Computed values

| formula | symmetry | method | remark | speed of sound (shear waves, polycrystal) [km/s] | Debye temperature derived from elastic moduli [K] |
|---|---|---|---|---|---|
| Ag2Cd2I3Cl3 | Cm | PET-OMAD-S (machine-learned potential) | - | 0.996 | 109.0 |
| In2Sn2IBr5 | Cm | DFT-PBEsol | - | 1.075 | 109.3 |
| Sc6AlN7 | Immm | HSE12s | - | 6.371 | 945.6 |
| Al2BiSbO8 | Immm | SevenNet-l3i5 (machine-learned potential) | - | 3.836 | 570.5 |
| Fe2CoMn2Ni | P4mm | DFT-PBEsol | doubtful | 3.891 | 590.2 |
| ScHOSe | P2_1/m | DFT-PBEsol | - | 2.635 | 365.6 |
| BaY2O4 | Fd-3m | HISS+SOC | - | 2.717 | 351.0 |
| Ba2TiSnS6 | R-3 | DFT (LDA) | - | 2.251 | 265.9 |
| Ca4Pt2FeNiN2 | I4/mmm | MACE-MPA-0 (machine-learned potential) | - | 2.689 | 342.7 |
| Sc2AlIn3Se6 | Cm | MACE-MPA-0 (machine-learned potential) | - | 1.869 | 211.1 |
| Pd8TeS | P-4 | PET-MAD-S 1.6 (machine-learned potential) | - | 1.871 | 248.9 |
| Cu2AlGaCl8 | C2 | PET-OMat-S (machine-learned potential) | - | 1.433 | 155.3 |
| CsKCd2OSe2 | Cm | MACE-MPA-0 (machine-learned potential) | - | 1.456 | 156.1 |
| AgCuZnSiTeSe3 | P1 | PET-OMat-S (machine-learned potential) | - | 1.972 | 225.9 |
| ZnHgSe2 | Cmmm | Stillinger-Weber (force field) | - | 1.755 | 194.3 |
| Ag2In2Zr2Te3Se3 | Pm | PET-MAD-S 1.6 (machine-learned potential) | - | 1.508 | 164.9 |
| Na3InI5Cl | P1 | DFT-PBEsol | - | 1.139 | 116.5 |
| Ta4Nb7Mo | I4/mmm | SevenNet-0 (machine-learned potential) | - | 1.032 | 133.8 |
| CsRbLi2TiSe4 | P2 | DFT-PBEsol | - | 1.678 | 181.3 |
| LiCo2GaSe4 | I-42m | DFT-PBEsol | - | 1.948 | 236.7 |
| Fr2CsRbPt2H4 | Amm2 | DFT-PBEsol | - | 0.855 | 97.99 |
| VPd2Pt | P4/mmm | DFT-HSE06 | - | 2.600 | 352.6 |
| CdLa2VO6 | R-3 | DFT-PBEsol | - | 2.034 | 292.3 |
| Fr2RhF5 | P4/mmm | DFT-PBEsol | - | 1.471 | 172.6 |
| ScInSe3 | P2_1/m | DFT-r2SCAN | - | 1.673 | 183.3 |
| Cd6S2Te3Se | Cm | Stillinger-Weber (force field) | - | 2.139 | 229.1 |
| Nb10FeCo | I4/mmm | PET-OMat-S (machine-learned potential) | - | 1.748 | 229.7 |
| CsNaK2I4 | P2/m | DFT-PBEsol | - | 1.280 | 120.6 |
| Mg2Ge2PSb3 | C2 | DFT-PBEsol | - | 2.130 | 232.6 |
| LaLuAg2Cu2Zn6 | Imm2 | PET-MAD-S 1.6 (machine-learned potential) | - | 2.092 | 270.8 |
| Ti8Pb3Ge | Imm2 | MACE-MPA-0 (machine-learned potential) | - | 2.424 | 307.3 |
| CaY3Pt4Cd2 | C2 | PET-OMAD-S (machine-learned potential) | - | 1.812 | 219.0 |